When Si on Ga's site in InGaZnO4 (P2/m) (Ga and Zn ordered in rows, charge +1, atom: Ga with 5 O at 1.87 to 2.09 Å, 3.3 Å from the defect) is calculated with HSE06 ΔSCF on r2SCAN geometries (remark: such values missed their lab check, which had only other elements), the Ga 2p core-level shift relative to the perfect crystal is 0.57 eV.